DFT results

We ran r²SCAN ΔSCF on a N_O-Mo_In pair in cubic indium oxide (charge +2, on the In site with 6 O at 2.13 to 2.23 Å, atom: O with 1 Mo at 1.90 Å and 3 In at 2.30 to 2.42 Å, 1.9 Å from the defect) (remark: such values missed their lab check) and found that its ΔE_B(O 1s) relative to the perfect crystal is 1.31 eV, its O 1s BE shift due to initial-state effects, relative to the perfect lattice is 1.58 eV and its final-state contribution to the O 1s core-level shift relative to the perfect crystal is -0.27 eV.